Computed values

| Crystal | Symmetry | Case | Method | Relative change in volume ΔV/V0 [%] |
|---|---|---|---|---|
| ordered Cd₀.₇₅Zn₀.₂₅S₀.₇₅Te₀.₂₅ | P3m1, trigonal | pressure: 2 GPa | HSE06 | -3.455 |
| Pb₃Hg₂S₄Te | R3m, rhombohedral | pressure: 2 GPa | r2SCAN | -3.128 |
| PtCuAl₆ | P4/mmm, tetragonal | pressure: 6 GPa | r2SCAN | -4.524 |
| Ti₂Nb₃Ru₅ | P4/mmm, tetragonal | pressure: 5 GPa | r2SCAN | -1.968 |
| GeC | P3m1, trigonal | pressure: 20 GPa | r2SCAN | -8.420 |
| Pt₂Au₃ | R-3m, rhombohedral | pressure: 8 GPa | r2SCAN | -3.570 |
| chalcopyrite ZnGeAs₂ | I-42d, tetragonal | pressure: 0.5 GPa | HSE06 | -0.688 |
| Hg₇S₂Te₅ | R3m, rhombohedral | pressure: 0.5 GPa | r2SCAN | -1.118 |
| PtAg | R-3m, rhombohedral | pressure: 7.5 GPa | r2SCAN | -3.735 |
| FePd₂Ni₅ | I4/mmm, tetragonal | pressure: 1.5 GPa | PBEsol | -0.684 |
| WSe2 | P-6m2 | at 4 GPa | HSE06+D3 | -7.475 |
| C40 TiSi₂ | P6₂22, hexagonal | pressure: 3 GPa | r2SCAN | -1.900 |
| C5H12O4 | I-4 | at 2 GPa | HSE06+D3 | -6.847 |
| LaAgTiO₄ | P4/nmm, tetragonal | pressure: 6 GPa | HSE06 | -4.172 |
| InGa₃BAs₅ | R3m, rhombohedral | pressure: 2 GPa | r2SCAN | -2.523 |
| Ba4Bi2S | I4/mmm | at 3 GPa | HSE06 | -8.323 |